Computed values

## N adatom on GaN(0001) with 3/4 of the top-layer Ga atoms capped by NH2 and 1/4 by NH3, coverage of 0.95 × 10¹⁴ cm⁻²
r²SCAN+rVV10 results
remark: not checked against measurements; the slab has an unscreened polarization field; at best metastable, as a reacted form is lower in r2SCAN+rVV10
adsorption energy, defined as E(adsorbate/surface) − E(surface) − E(free adsorbate): -0.10 eV
adsorption energy per half N2 molecule consumed, free N2 as reference: 4.69 eV

## OH-terminated α-cristobalite SiO2(101) with 4.9 OH nm⁻² as single silanols, reaction O-H* + SiH3(NMe2) → O-SiH3* + HNMe2 (first ligand exchange), A_cell = 1.63 nm²
HSE06-D3(BJ)//r²SCAN+rVV10 with a CCSD(T) cluster correction results
remark: not checked against measurements
E(pre-reaction complex) − E(surface) − E(gas-phase reactant): -0.73 eV
E(separated products) − E(separated reactants): -0.71 eV
energy of reaction with all products still adsorbed, relative to the isolated reactants: -1.44 eV
E_des of the gas-phase product: 0.72 eV